Computed values

When orthorhombic MgHfN$_{2}$ in Pnma is calculated with r2SCAN, the VB1–VB2 splitting is 0.67 eV.